Simulation summary

compound, symmetry, system, method, remark, surface energy σ [J m-2]
MgHfAs2, R3m, "(11-20) face, film thickness 9.5 Å", BEEF-vdW, doubtful: it includes the strain energy of another functional's geometry, 1.0
TiMn2Sb, Fm-3m, "(110) face, film thickness 6.4 Å", PET-OMat-S (machine-learned potential), -, 1.6